Ag2GdIn(100) slab (Fm-3m), top layer GdIn, then 2 Ag | r2SCAN meta-GGA | vacuum work function 3.49 eV
La3Al4Ge6 (P-3m1), (10-13) surface, ending in Al over Al and LaGe2 | r2SCAN meta-GGA | vacuum work function 3.38 eV
CdHgTe2 (Pbcn) | r2SCAN+rVV10 | computed band gap 1.05 eV
In6Se7 (P21/m), F on Se's site, site 2e at 0.16 0.25 0.49 | HSE06 hybrid DFT | donor level (+1/0) above Ev 0.31 eV | donor level (+1/0) below Ec 0.00 eV
FO3ScSr2(101) slab (P4/nmm), top layer O (out of ScO), then Sc (out of ScO) and OF | r2SCAN meta-GGA | vertical relaxation of surface oxygen (negative towards the centre of the slab) 0.06 Å
LaPt2Zn3(0001) slab (P6/mmm), top layer half a plane of Zn, then LaPt2 | r2SCAN meta-GGA | vacuum work function 3.99 eV
KNaNbNdO5(100) slab (P4/nmm), top layer 2 O, then KNaNdNbO | r2SCAN meta-GGA | specific surface energy 0.91 J m⁻²
Li8N2Se (I41md), substitutional fluorine impurity at the selenium site, in the growth that favours it most | r2SCAN with HSE06 band edges | defect formation energy of the +1 charge state for EF at the valence band edge -0.47 eV | defect formation energy of the 0 charge state for EF at the valence band edge 1.30 eV | defect formation energy of the -1 charge state for EF at the valence band edge 3.90 eV
Ba2Bi2Ca (Cmc21), calcium-on-barium antisite, site 4a at 0 0.04 0, in the growth that favours it most | r2SCAN+rVV10 with HSE06 band edges | defect formation energy of the 0 charge state for EF at the valence band edge 0.27 eV
silicon diselenide (P21/c), silicon vacancy, site 4e at 0.36 0.2 0.36 | HSE06 hybrid DFT (remark: further charges may be stable) | transition level (+2/0) above Ev 0.59 eV | transition level (+2/0) below Ec 2.65 eV | acceptor level (0/-1) above Ev 1.89 eV | acceptor level (0/-1) below Ec 1.36 eV | double acceptor level (-1/-2) above Ev 1.93 eV | double acceptor level (-1/-2) below Ec 1.32 eV
N2TaY (Pnma) | r2SCAN meta-GGA | E_form -1.63 eV/atom
α-alumina (R-3c), substitutional carbon impurity at the oxygen site next to a substitutional silicon impurity at the aluminum site | HSE06 hybrid DFT (remark: the host may rearrange around C_O–Si_Al(+7); C_O–Si_Al(+7) may not be converged) | metastable transition level (+7/+6) above Ev 1.45 eV | metastable transition level (+7/+6) below Ec 6.66 eV